Simulation summary

Within PET-MAD-S 1.6 (machine-learned potential), HfAu$_4$Si (space group Cmmm) (remark: without LO-TO splitting) is found to have a highest-frequency Γ mode without LO–TO splitting of 155 1/cm.
CdPt$_2$In (space group Pmm2) was studied in PET-OMat-S (machine-learned potential) (remark: without LO-TO splitting), where its highest-frequency Γ mode without LO–TO splitting equals 164 1/cm.